HSE gives the neutral point defect Sc_Rh (14-fold site) in Rh5VSc2B2 (#127) (simulation box of 40 atoms) a mean density of states in a window of roughly ±0.4 eV centred on E_F of 0.193 states/eV per atom, a spin polarization near the Fermi level of 17.21 %, a total magnetization of the cell of 7.112 μB and a maximum atom-resolved spin moment of 1.705 μB.
LDA predicts that the neutral point defect Vac_As (4-fold site) in CuNi4Y2As3 (#115) (simulation box of 30 atoms) (remark: doubtful: the average over energy may be far from the value at the Fermi level itself, and can even change the other way) has a mean density of states in a window of roughly ±0.4 eV centred on E_F of 0.675 states/eV per atom.
TASK gives MgPd2Au5 (Pbam) a mean density of states in a window of roughly ±0.4 eV centred on E_F of 0.233 states/eV per atom.
r2SCAN+SOC predicts that Bi3Sc8SbS4 (#42) has a mean density of states in a window of roughly ±0.4 eV centred on E_F of 0.494 states/eV per atom.